Simulation summary

| formula | case | functional | remark | NQCC C_Q for ¹⁷O [MHz] | electric-field-gradient (EFG) asymmetry η |
|---|---|---|---|---|---|
| amorphous InGaZnO4 (cooled at 270 K/ps) | O atom (bonded to 1 In and 3 Zn; 3.12 Å from the defect) at interstitial H (charge -1; as H on metal; nearest metals Zn at 1.6 Å, In at 2.1 Å, Ga at 2.3 Å, Ga at 2.9 Å and Ga at 3.0 Å) | DFT-r2SCAN | such values missed their lab check; a learned potential made the glass; usually not the lowest form at this charge | 2.46 | 0.61 |